Calculations on the reaction O-H* + MoO2Cl2 → O-MoO2Cl* + HCl (first ligand exchange) on GaN(0001), with OH on three in four of the top Ga atoms and H2O on the rest (1.05 nm² cell) with rev-vdW-DF2//r2SCAN+rVV10 (remark: not checked against measurements; other bonds change too; the polar slab has an unscreened field) yield a reactant adsorption energy (negative if bound) of -0.93 eV, an E_rxn (separated products vs. separated reactants) of -0.04 eV, an energy of the adsorbed products relative to the separated reactants, before desorption of -0.40 eV and an energy needed to release the adsorbed product into the gas phase of 0.36 eV. Calculations on F on O's site next to a vacancy of O in cubic Y2O3 in Ia-3 (charge +1, atom: O with 4 Y at 2.22 to 2.32 Å, 2.9 Å from the defect) with PBEsol ΔSCF on r2SCAN geometries (remark: such values missed their lab check) yield an O 1s binding energy shift with respect to the pristine bulk of 0.40 eV. With rev-vdW-DF2, we obtain for the reaction SiH4* → SiH3* + H* on Si-terminated ZrSi2(021) (axes c < a < b) (remark: DFT didn't follow the whole path) a Si-H bond length in the transition state (breaking bond) of 1.54 angstrom, a magnitude of the TS imaginary frequency with the slab atoms held fixed of 79 cm⁻¹, a net Bader charge on the adsorbate in the activated complex of -0.13 e and a ZPVE correction to the forward barrier height of -0.02 eV. Calculations on the gas-phase reaction GeF4 + H2S → GeF3(SH) + HF with CCSD(T)//PBE0-D3(BJ) (remark: not checked against measurements) yield a molar enthalpy of reaction, Δ_rH_m, at 298 K of 1.2 kJ mol⁻¹. With DFT (r2SCAN), we obtain for Au-doped Cu(111)/bcc Ta(110) coincidence interface (one solute atom per 0.78 nm², matched at 14:10 surface cells, rotated by 10.2°, Ta strained by 3.1% and -2.7%) (remark: this method missed its lab check; an idealized interface, with no sites tried inside the Ta; the conductor would break within itself first) a change in Griffith work of interfacial separation per solute atom (Rice-Wang, negative if embrittling), solute on the copper fracture surface of -0.25 eV and a W_sep(segregated) − W_sep(clean), solute on the Cu free surface of -0.05 J m-2. Calculations on a Re-on-Al substitution in B2 nickel monoaluminide in Pm3̄m with RPBE (remark: not checked against measurements) yield a diagonal component of the isotropic elastic dipole tensor, P_11 = P_22 = P_33 (positive for lattice expansion) of 2.8 eV. Calculations on the etch step *Al + *NH2 + HCl(g) → *Al-Cl + NH3(g) (HCl turning NH2 into NH3) on AlN(10-10), with one NH2 on each top Al and one H on each top N (0.93 nm² cell) with r2SCAN+rVV10 yield a ZPVE term in ΔE_r (sep. reactants → sep. products) of 0.08 eV. With PBEsol ΔSCF on r2SCAN geometries, we obtain for a Se-on-O substitution in monoclinic zirconium oxide in P2₁/c (charge 0, on the O site with 3 Zr at 2.05 to 2.16 Å, atom: Zr with 6 O at 2.05 to 2.36 Å and 1 Se at 2.48 Å, 2.5 Å from the defect) (remark: such values missed their lab check, which had only other elements) a Zr 3d binding energy shift with respect to the pristine bulk of -0.44 eV. Calculations on the EI fragmentation ZrF(OH)₃ + e⁻ → [OH]⁺ + ZrF(OH)₂ + 2e⁻ (gas phase) with CCSD(T)//ωB97X-D3(BJ) (remark: not checked against measurements) yield a reaction threshold energy from thermochemistry at 0 K of 18.40 eV. With r2SCAN+rVV10, we obtain for HNEt2 adsorbed on bare Mo(110) (coverage 0.89 per nm², intact) (remark: this method missed its lab check) an adsorbate binding energy E_b (more negative = stronger binding) of -1.49 eV. With LAK on r2SCAN geometries, we obtain for an O atom (bonded to 1 In, 1 Ga and 2 Zn; 3.21 Å from the defect) at interstitial H (charge +1; as a hydroxyl; nearest metals Ga at 2.4 Å, Zn at 2.5 Å, Zn at 2.7 Å, Zn at 2.8 Å and Ga at 3.0 Å) in amorphous-phase InGaZnO₄ (remark: such values missed their lab check; a learned potential made the glass) a ¹⁷O quadrupolar coupling constant C_Q of -3.03 MHz. Calculations on gaseous Rh(acac)(chd) (name: (acetylacetonato)(1,3-cyclohexadiene)rhodium) with ωB97M-V//ωB97X-D3(BJ) yield a Rh 4d contribution to the hole orbital after ionisation without geometry relaxation of 84 %, a Rh 5s contribution to the hole orbital after ionisation without geometry relaxation of 7 % and an rms radius of the orbital vacated by ionization without geometry relaxation of 1.2 angstrom. Calculations on Ni on Ge's site in rutile GeO2 in P42/mnm (in its lowest form at each charge) with DFT (r2SCAN) (remark: not checked against measurements) yield a (2-/1-) level relative to the valence band maximum of 1.77 eV, a rate of change with pressure of E_T − E_V for the (-1/-2) level of 24 meV/GPa and a pressure coefficient of the (-1/-2) transition level relative to the conduction band, as depth below the CBM of 27 meV/GPa. Calculations on complex of one oxygen vacancy and 2 hydrogen atoms near the a-Al₂O₃/a-InGa₃Zn₂O₈ interface (0.4 Å into the amorphous Al2O3 from interface 2) with HISS (remark: one site in one model; not checked against measurements) yield a binding energy of 2 H relative to free atoms (positive = bound), in charge state +1 before and after of 3.47 eV. Calculations on Ru_2/TiN(111)-Ti (clean surface, Ti-terminated) (lowest form found, unreacted with the surface) with DFT (PBEsol) (remark: the same calculation in r2SCAN+rVV10 missed its lab check; includes a change of the slab's own moment; the slab's magnetism may be an artefact) yield an E_f/atom, referenced to the bulk metal of 0.39 eV and an energy released per atom on forming the adsorbed cluster from free gas-phase atoms (positive if exothermic) of 7.38 eV. Calculations on the band of the antisymmetric deformation of GeH3 bonded to Ge (2 modes per cell) at the reacting site before the step GeH3* → GeH* + H2(g) (at the two atoms of one dimer (Ge-GeH3 and Ge-H)) on (2×1) Ge(001) with H termination everywhere else (2.6 nm² cell) with DFT (PBEsol) (remark: not checked against measurements; rough, from few k-points) yield a total in-plane IR intensity per cell (both components added) of 140 km/mol. Calculations on F-doped Σ9 (221)[11̄0] symmetric tilt grain boundary of fcc Rh (one solute atom per 0.87 nm²) with RPBE (remark: only its sign in r2SCAN was checked against measurements) yield a solute-induced change in the work of separation per solute atom in the Rice-Wang model, solute staying where cleavage leaves it (negative = embrittling) of -2.06 eV. Calculations on the reaction Ru(chd)(CO)3 → RuC8H7O2* + H* + CO* (in which further bonds part too; Ru(chd)(CO)3 = tricarbonyl(1,3-cyclohexadiene)ruthenium) on bare Cu(111) (0.88 nm² cell, gas at 10 Pa) with transition-state theory on rev-vdW-DF2//r2SCAN+rVV10 (remark: this method missed its lab check on sticking probabilities; a lower, reacted state exists; assumes that the H is carried off; other bonds change too; with estimated vibrations) yield a log10 of the net rate per site in s⁻¹ at 150 °C, for this reaction in the absence of competing ones of -7.0, a log10 of the net rate per site in s⁻¹ at 250 °C, for this reaction in the absence of competing ones of -5.7, a log10 of the net rate per site in s⁻¹ at 350 °C, for this reaction in the absence of competing ones of -4.8 and a log10 of the net rate per site in s⁻¹ at 450 °C, for this reaction in the absence of competing ones of -4.1. Calculations on the reaction AlMe2(OiPr) → AlMe(OiPr)* + Me* (AlMe2(OiPr) = isopropoxodimethylaluminium) at a full inhibitor layer of acetic acid (bound by AcOH → C2H3O2* + ½ H2; 7.4 per nm²) on W(110) (clean surface) (1.48 nm² cell) with r2SCAN+rVV10 (remark: not checked against measurements; from a constrained structure, not a true saddle; the inhibitors move aside, over an unknown barrier) yield a transition-state energy relative to the separated reactants of 5.26 eV, an activation energy E_a referenced to the adsorbed state of 6.76 eV and an E_TS(inhibited) − E_TS(uninhibited), each at its best site of 8.24 eV. Calculations on the reaction Si3H8* → SiH3SiHSiH3* + H* on Si-terminated PtSi(011) (axes b < a < c) with r2SCAN+rVV10//rev-vdW-DF2 (remark: not checked against measurements) yield a reaction energy with each species adsorbed separately of -1.77 eV. Calculations on the surface reaction SiF₂* → SiF* + F* on the Ni-terminated δ-Ni₂Si(100) surface (axes b < a < c) with harmonic transition-state theory on optB88-vdW//rev-vdW-DF2 (remark: the same calculation in rev-vdW-DF2 missed its lab check on barriers) yield a decadic logarithm of the forward rate coefficient in s⁻¹ at 200 °C of 2.7, a decadic logarithm of the forward rate coefficient in s⁻¹ at 300 °C of 4.4, a decadic logarithm of the forward rate coefficient in s⁻¹ at 400 °C of 5.6, a log10 of the backward rate constant in site⁻¹ s⁻¹ at 300 °C and unit coverages of 8.9 and a log10 of the reactive sticking coefficient at 300 °C of 0.0. Calculations on the reaction SiH3Cl(g) → SiH3* + Cl* (dissociative adsorption) at the two atoms of one dimer (bare Ge and bare Ge) on otherwise H-covered Si(001)-2×1 (2.36 nm² cell) with ωB97M-V//r2SCAN+rVV10 (remark: r2SCAN+rVV10 missed its lab check on barriers) yield an E_a (relative to the adsorbed state) of 0.51 eV, a transition-state energy relative to the separated reactants of -0.02 eV, a reverse activation energy of 1.78 eV and a maximum uphill energy along the reaction pathway, from any state to any later one of 0.51 eV. Calculations on one HF molecule in densified a-SiO₂ (at one cell's lowest site, centred 2.82 Å from the nearest atom of the undisturbed glass, closest contact H to O 1.80 Å) with r2SCAN+rVV10 (remark: not checked against measurements; the glass is a bond-switching model) yield an insertion energy (from the gas phase, negative when bound) of -0.53 eV and a solution-energy zero-point correction ΔE_ZPE of 0.07 eV. Calculations on a periodically ordered alloy containing 1 C_Si per 32 Si lattice sites in silicon in Fd3̄m (neutral Si31C cell of symmetry I-43m, in shear on (111) along [11-2], other stresses relaxed) with DFT (r2SCAN) yield a stored elastic energy under 21% shear deformation of 130.3 meV atom⁻¹, a stored elastic energy under 24.5% shear deformation of 166.8 meV atom⁻¹, a stored elastic energy under 28% shear deformation of 206.2 meV atom⁻¹, a stored elastic energy under 31.5% shear deformation of 246.9 meV atom⁻¹, a stored elastic energy under 35% shear deformation of 287.2 meV atom⁻¹ and a stored elastic energy under 38.5% shear deformation of 327.6 meV atom⁻¹. Calculations on interstitial O in titanium aluminide in P4/mmm (most stable site, O next to 1 Al and 4 Ti) with DFT (r2SCAN) (remark: run without spin, though r2SCAN would give the crystal moments) yield a nearest O–Al separation of 1.82 angstrom, a nearest O–Ti separation of 2.07 angstrom and a distance between the O atom and the closest Al site of the perfect lattice of 1.58 angstrom. Calculations on a surface O atom (bonded to H and Hf, and to Hf of the adsorbate; 0.1 Å above the adsorbate-free surface's top heavy atom) beside the adsorbed product of the step O-H* + HfCl4 → O-HfCl3* + HCl on hydroxylated monoclinic HfO2(-111), with 2.3 terminal OH and 2.3 bridging OH per nm² (coverage 0.76 per nm²) with PBEsol ΔSCF on r2SCAN+rVV10 geometries (remark: its lab check passed, but had no case like this; the product may have lower forms) yield a BE(O 1s) relative to E_vac of the surface prior to adsorption (single-line experimental calibration) of 537.22 eV and an O 1s binding energy shift relative to the substrate peak of 1.87 eV. With DFT (r2SCAN), we obtain for a Pt-on-Si substitution in 4H-silicon carbide (on the hexagonal site of Si, net spin 1 μB at charge +1 and 2 μB at charge 0) (remark: the spin is unsure; this method missed its lab check) a (0/1+) level relative to the valence band maximum of 0.86 eV and a (0/1+) level's depth below the conduction band minimum of 1.75 eV. Calculations on the gas-phase reaction SiH3(vinyl) → SiH3 + vinyl with PBE0-D3(BJ) yield a Si-C bond length to the leaving ligand in the reactant of 1.859 angstrom, a sum of Wiberg-Mayer bond orders to the leaving ligand of 0.94, an inverse compliance constant of the breaking bond of 303 N/m, a net Bader charge on the leaving group in the reactant of -0.71 e and a ΔE_elec for dissociation into unrelaxed fragments of 425 kJ mol⁻¹. Calculations on the reaction O-H* + MoO2Cl2 → O-MoO2Cl* + HCl at a full inhibitor layer of aniline (bound by aniline + OH* → C6H6N* + H2O; 4.5 per nm²) on a-Al₂O₃ (7.2 OH/nm²) (1.11 nm² cell, gas at 10 Pa) with transition-state theory on rev-vdW-DF2//r2SCAN+rVV10 (remark: not checked against measurements; an unconfirmed saddle; one patch of a glass that a learned potential made; the slab has a lower form; with estimated vibrations) yield a log10 of the net rate per site in s⁻¹ at 250 °C, for this reaction in the absence of competing ones of -17.4, a log10 of the net rate per site in s⁻¹ at 400 °C, for this reaction in the absence of competing ones of -13.6 and a log10 of the net rate per site in s⁻¹ at 550 °C, for this reaction in the absence of competing ones of -11.1. With CCSD(T)//ωB97X-D3(BJ), we obtain for the fragmentation of an isolated TaO(OH)₃ molecule into TaO(OH)₂⁻ and OH upon electron attachment (remark: not checked against measurements) a reaction threshold energy from thermochemistry at 0 K of 4.23 eV. Calculations on the [Al(C₂H₅O₇P₂)(H₂O)₄] species in an aqueous medium (octahedral, singlet, ligand bound by 2 phosphoryl O, protonated at alcohol O and phosphoryl O; ligand, in any protonation state: 1-hydroxyethane-1,1-diphosphonate) with B3LYP-D4/C-PCM with 12 explicit outer waters yield an average bond distance between Al and the phosphoryl O of the ligand of 1.873 angstrom, an average Al–OH₂ bond length of 1.924 angstrom, a n_HB donated to outer-shell waters of 6 and a hydrogen-bond number N_HB (donor: outer waters, acceptor: solute) of 6. With r2SCAN+rVV10 with HSE06 band edges, we obtain for an Al-on-Mo substitution in 3R-molybdenum(IV) sulfide (in the growth that favours it most, with chemical potentials relative to the elements of -3.15 eV for Al and -2.97 eV for Mo) (remark: an unsure finite-size correction; not checked against measurements) a formation energy at the VBM for charge state -3 of 5.86 eV.